First-principles data

With DFT-PBEsol, we obtain for SrCaRu2O6 (P4/mmm) (at 4 GPa) a relative change in volume ΔV/V0 of -1.960 %. Calculations on hexagonal Ga2SSe (No. 187) (at 2 GPa) with PBE+D3(BJ) yield a relative change in volume ΔV/V0 of -5.103 %. With DFT-PBE, we obtain for t-HfO2 (at 5 GPa) a relative change in volume ΔV/V0 of -2.627 %. Calculations on LaNbSe4 (P-4m2) (at 4.5 GPa) with DFT-PBEsol yield a relative change in volume ΔV/V0 of -5.339 %. With DFT (LDA), we obtain for W3MoO12 (P4/mmm) (at 6 GPa) a relative change in volume ΔV/V0 of -2.229 %. With DFT-PBEsol, we obtain for Ga2AlP2As (P3m1) (at 6 GPa) a relative change in volume ΔV/V0 of -6.299 %. With DFT-PBEsol, we obtain for Rh3Pb2Se2 (R-3m) (at 8 GPa) a relative change in volume ΔV/V0 of -6.544 %. With DFT-PBEsol, we obtain for rhombohedral CGeSSn (No. 160) (at 4 GPa) a relative change in volume ΔV/V0 of -5.211 %. Calculations on trigonal Ga3PSb2 (No. 156) (at 1.5 GPa) with DFT-PBE yield a relative change in volume ΔV/V0 of -2.653 %. With DFT-PBE, we obtain for tetragonal Ba2TiSnO6 (barium titanium tin oxide) (No. 123) (at 3 GPa) a relative change in volume ΔV/V0 of -1.917 %. With DFT-PBEsol, we obtain for 4H-SiC (P63mc) (at 3 GPa) a relative change in volume ΔV/V0 of -1.312 %. With DFT-PBEsol, we obtain for trigonal B2C2InNa (No. 164) (at 1.5 GPa) a relative change in volume ΔV/V0 of -1.321 %. Calculations on 2H-LiNbS2 (P63/mmc) (at 4 GPa) with DFT-PBE yield a relative change in volume ΔV/V0 of -4.392 %. With DFT-PBEsol, we obtain for trigonal Co2GeNi6Si3 (No. 156) (at 10 GPa) a relative change in volume ΔV/V0 of -3.969 %. Calculations on rhombohedral In-Al compound InAl (No. 166) (at 2 GPa) with DFT-PBEsol yield a relative change in volume ΔV/V0 of -3.269 %. Calculations on trigonal SnReSe4 (tin rhenium selenide) (No. 164) (at 1.5 GPa) with rev-vdW-DF2 yield a relative change in volume ΔV/V0 of -3.512 %. With DFT-PBEsol, we obtain for tetragonal Li4NbO4 (lithium niobium oxide) (No. 87) (at 4 GPa) a relative change in volume ΔV/V0 of -4.490 %. With DFT-PBEsol, we obtain for rhombohedral LiBiSn2O6 (lithium bismuth tin oxide) (No. 146) (at 8 GPa) a relative change in volume ΔV/V0 of -5.760 %. With rev-vdW-DF2, we obtain for Co2PCl (R3m) (at 1 GPa) a relative change in volume ΔV/V0 of -2.404 %. Calculations on Mo2ReS6 (P3m1) (at 1 GPa) with PBE+D3(BJ) yield a relative change in volume ΔV/V0 of -2.106 %. Calculations on tetragonal TaVO5 (tantalum vanadium oxide) (No. 107) (at 5 GPa) with DFT-PBEsol yield a relative change in volume ΔV/V0 of -3.267 %. With DFT-PBE, we obtain for rhombohedral ZrTi6N7 (zirconium titanium nitride) (No. 166) (at 20 GPa) a relative change in volume ΔV/V0 of -6.282 %. Calculations on La2MnAlO6 (P4/mmm) (at 8 GPa) with DFT-PBE yield a relative change in volume ΔV/V0 of -3.916 %. With DFT-PBEsol, we obtain for tetragonal WS3 (tungsten sulfide) (No. 130) (at 6 GPa) a relative change in volume ΔV/V0 of -17.05 %.